Simulation summary

amorphous In-Ga-Zn oxide (In:Ga:Zn = 1:4:1), Ga atom (neighbours O at 1.84, 1.88, 1.93, 1.94 and 2.17 Å; nearest metal Zn at 2.90 Å; 2.62 Å from the defect) at interstitial H (charge +1; as a hydroxyl; nearest metals Zn at 2.5 Å, Ga at 2.5 Å, Ga at 2.6 Å, Zn at 2.6 Å and Ga at 2.7 Å) by LAK ΔSCF on r2SCAN geometries (remark: not checked against measurements; a learned potential made the glass; without the cell's charged background, about 0.2 eV higher per unit of positive charge) => Ga 2p XPS binding energy shift vs. the mean over Ga atoms in the defect-free film 0.26 eV
HfO2 on InGaZn4O7 (both amorphous), Ga atom (bonded to 3 O at 1.82 to 1.96 Å and 1 Zn at 2.40 Å; 2.0 Å from the defect's centre; 2.6 Å into the amorphous InGaZn4O7 from the interface) at an O vacancy (charge 0; 2.0 Å into the amorphous InGaZn4O7 from the interface) in a stack by PBEsol ΔSCF on HSE06 geometries (remark: atoms' shifts narrowly missed their lab check; one small model of the interface; includes a wider rearrangement of the stack; atoms move off their sites) => Ga 2p BE shift (reference: mean peak position inside the amorphous InGaZn4O7, defect absent) -0.62 eV, initial-state component of the Ga 2p binding-energy shift, referenced to the average peak position inside the pristine a-InGaZn4O7 -0.11 eV, core-hole screening part of the gallium 2p XPS peak shift from the mean position inside the defect-free amorphous InGaZn4O7 layer -0.51 eV
amorphous InGaO_x (In/Ga = 1/5), Ga atom (with a share of the trapped electrons; neighbours O at 1.91, 1.94, 2.09 and 2.25 Å; nearest metal Ga at 2.65 Å; 1.48 Å from the defect) at an O vacancy (charge 0; the missing O was bonded to 3 Ga; nearest metals Ga at 1.5 Å, Ga at 1.6 Å, Ga at 2.1 Å, Ga at 3.3 Å and Ga at 3.4 Å) by HSE06 ΔSCF on r2SCAN geometries (remark: not checked against measurements; a learned potential made the glass) => Ga 2p XPS binding energy shift vs. the mean over Ga atoms in the defect-free film -0.01 eV
non-crystalline In–Ga–Zn oxide with [In]:[Ga]:[Zn] = 2:1:2, Ga atom (neighbours O at 1.80, 1.83, 1.86 and 1.89 Å; nearest metal Zn at 3.06 Å), quenched structure 7, no defects by HSE06 ΔSCF on r2SCAN geometries (remark: not checked against measurements; a learned potential made the glass) => Ga 2p XPS binding energy shift vs. the mean over Ga atoms in the defect-free film 0.14 eV